First-principles data

C8H2O3Br2 (P-1) | r2SCAN+rVV10 | bulk modulus B: 13 GPa
CsK2VCl6 (R3) | r2SCAN+U+rVV10 shifted to the HSE06 gap | threshold energy for direct absorption of 1 per micrometer: 3.25 eV | calculated E_onset − Eg: 0.11 eV | threshold energy for direct absorption of 10 per micrometer: 4.50 eV | absorption coefficient at 589 nm from direct transitions: 0.00 per μm | ideal solar cell efficiency for a 0.5 μm thick absorber with direct absorption only: 0.4 %